According to detailed balance with unit sticking on rev-vdW-DF2, EtCpH adsorbed on Al-terminated Ni2Al3(10-11) (EtCpH: 1-ethylcyclopentadiene) (remark: this method missed its lab check on binding energies) has a desorption rate constant at 200 °C, log10(k/s⁻¹) of -2.1, a desorption rate constant at 300 °C, log10(k/s⁻¹) of 1.6 and a desorption rate constant at 400 °C, log10(k/s⁻¹) of 4.1.

According to detailed balance with unit sticking on rev-vdW-DF2, Al(N(CH3)2)F2 adsorbed on the Al-terminated (110) surface of D0₂₃ ZrAl3 (remark: this method missed its lab check on binding energies) has a desorption rate constant at 200 °C, log10(k/s⁻¹) of -9.3, a desorption rate constant at 300 °C, log10(k/s⁻¹) of -4.6 and a desorption rate constant at 400 °C, log10(k/s⁻¹) of -1.2.